Calculated properties

When NbW4MoC6 (P-6m2, hexagonal) (biaxial ε_∥ = -3%, (0001) plane) is calculated with PBEsol, the strain normal to the (0001) plane is 1.237 %.